Computed values

At the RPBE//r2SCAN+rVV10 level, the removal of one surface atom as Ge(g) on initially bare Ge(100), with buckled dimers (p(2×2)), after adsorbing 12.5 N per nm² (1.28 nm² cell) (remark: not checked against measurements; a rebuilt layer, which a real surface needn't reach; an upper bound) shows a lowest-energy removal cost among the sites examined, any ligands taken off the surface of 4.16 eV.

At the r2SCAN+rVV10 level, the band of the bend of CH bonded to two C and Ru (mixed with the skeletal bend at CH bonded to two C and Ru; the 6th highest in wavenumber of 6 such; 5 modes per cell) at the reacting site after the step RuCp2 → Ru(C5H5)* + C5H5* on Ir(111), with a quarter layer of O in fcc hollows (2×2) (1.0 nm² cell) (remark: such values missed their lab check in r2SCAN+rVV10; the product may have lower forms) shows a harmonic vibrational frequency (intensity-weighted average) of 817 cm-1 and a harmonic frequency of the deuterated isotopologue (D replacing H) of 665 cm-1.

According to HSE06 on r2SCAN geometries, an O atom (bonded to 1 In and 3 Zn at 1.96 to 2.11 Å) in amorphous In-Zn mixed oxide with a molar In-to-Zn ratio of 1:2 (defect-free, quenched sample 4) (remark: such values missed their lab check; a learned potential made the glass) has a C_Q (e²qQ/h) of ¹⁷O of 2.23 MHz.

According to r2SCAN ΔSCF on r2SCAN+rVV10 geometries, a Cl atom (in Cl5Si2; bonded to Si, and to Cu of the surface; Cl-Si 2.17 Å, Cl-surface Cu 2.55 Å) of reacted Si2Cl6 (split into Cl5Si2 (on Cu) and Cl (on Cu)) on bare Cu(100) (coverage 0.99 per nm²) (remark: not checked against measurements; other products may be lower) has a Cl 2p3/2 binding energy shift relative to Cl bonded to Si in gas-phase Si2Cl6 (work function of the adsorbate-free surface added) of -2.70 eV, a Cl 2p3/2 BE shift, initial-state part (adsorbate-free surface WF added, reference: Cl bonded to Si in gas-phase Si2Cl6) of -0.07 eV and an electronic relaxation part of the work-function-corrected chlorine 2p3/2 XPS shift vs. Cl attached to Si in Si2Cl6 vapour (Φ of the adsorbate-free surface added) of -2.63 eV.

According to hybrid DFT (HSE06), the (Al_Zr–N_O) defect complex in m-ZrO2 (charge +1, spin 1/2, on the O site with 3 Zr at a mean 2.09 Å, about C1 symmetry, nucleus: Zr with 7 O at 2.01 to 2.37 Å, 2.97 Å from the atom with the most spin) (remark: this charge is never the stable one) has an e²qQ/h (⁹¹Zr) of -39.0 MHz, a quadrupole asymmetry parameter of 0.30, a spin-up minus spin-down electron count in the atom's Voronoi cell of 0.005 electrons, a spin-up minus spin-down s occupation in the atom's PAW sphere of 0.001 electrons, an atomic p spin population ρ_p (PAW sphere) of 0.001 electrons and an atomic d spin population ρ_d (PAW sphere) of 0.002 electrons.

At the rev-vdW-DF2 level, the transition state for diffusion of Cl into the Si-terminated C49-TiSi2(021) surface (axes a < c < b, 1.2 Cl atoms/nm², between its most stable site up to 2.37 Å deep and that 2.37 to 4.73 Å deep) (remark: the real surface would probably be partly covered by its own adatoms; the saddle leads to a state with a displaced host atom) shows a wavenumber ν̃ of the lower of two localised Cl modes across the path in a static lattice of 331 cm-1 and an upper transverse-mode frequency of chlorine in the rigid-lattice approximation of 413 cm-1.

At the DFT (PBEsol) level, the band of the wag of SiH2 bonded to C and Ge (mixed with the rock of CH3 bonded to Si; Si-C stretch of CH3 bonded to Si; one mode per cell) at the reacting site after the step SiH3CH3(g) → SiH2CH3* + H* (at two bonded surface atoms (bare Ge and bare Ge)) on H/Si(110) (H-capped everywhere but the reacting site) (1.3 nm² cell) (remark: the product may have lower forms) shows a vibrational frequency in the harmonic approximation of 639 cm-1.

According to DFT (r2SCAN), platinum diffusing by the vacancy mechanism in Ru1 Si1 (Pm-3m) (on Ru's site, paired with a vacancy of Ru) (remark: not checked against measurements; an upper bound; activation energies built on it missed their lab check) has an E_m (3D) of 4.08 eV and a peak energy of the highest impurity–vacancy exchange step, measured from the most strongly bound impurity–vacancy pair of 2.90 eV.

At the optB86b-vdW on r2SCAN geometries level, iron diffusing by the vacancy mechanism in C1 Mo1 (P-6m2) (on Mo's site, paired with a vacancy of Mo) shows a local magnetic moment on Fe in the transition state of 0 Bohr magnetons.

According to r2SCAN ΔSCF on r2SCAN+rVV10 geometries, an O atom (in C7H12NOZr; bonded to H and Zr; accepting 2 H bonds from O) of the adsorbed product of the step O-Zr(C5H5)(NMe2)2* + H2O → O-Zr(C5H5)(NMe2)(OH)* + HNMe2 (earlier: ZrCp(NMe2)3 binds at O-H and loses NMe2 as HNMe2) on hydroxyl-terminated hexagonal La2O3(0001) with a surface OH density of 10.0 nm⁻² (coverage 0.83 per nm²) (remark: not checked against measurements; one of several forms of this termination; the surface is metastable, as it has a lower form; the product may have lower forms) has an O 1s binding-energy shift excluding final-state relaxation, relative to O coordinated to 2 H in gaseous H2O of -2.00 eV.

At the ωB97X-D3(BJ) level, the vapor-phase oxidative addition Rh(Me-amd)(CO) + CH3CH2I ⟶ Rh(Me-amd)(C2H5)I(CO) (Me-amd: N,N'-dimethylacetamidinate) shows a Hirshfeld charge of Rh in the first reactant of 0.21 e, a d(C–I) of the reacting bond in the second reactant of 2.13 Å, a BO_Mayer(C–I) of the reacting bond in reactant 2 of 1.03 and a Hirshfeld charge of the reacting C atom in the second reactant of -0.08 e.

At the RPBE on r2SCAN geometries level, one impact of a neutral 50 eV Ar atom on bare a-Al2O3 (incident along the normal, aimed at a point 0.1 Å from the highest Al atom, on a line that passes 0.10 Å from Al 0.5 Å below the top and 1.69 Å from O at the top, slab at 0 K) (remark: not checked against measurements; one trajectory, not a mean; a learned potential made the glass; too near zero to tell its sign) shows a post-impact energy of the relaxed slab and all species leaving it, kinetic energy excluded, with respect to the original slab and the isolated projectile of 0.22 eV.